Simulation summary

| compound | symmetry | case | functional | remark | bond angle O-C-Si [degrees] |
|---|---|---|---|---|---|
| quartz (SiO2) | P3221 | C–Al defect pair (C_O–Al_Si), charge +3, C1 symmetry, atom: the defect's C, with 1 O and 1 Si as neighbours | r²SCAN | the structure may be metastable in r2SCAN | 167 |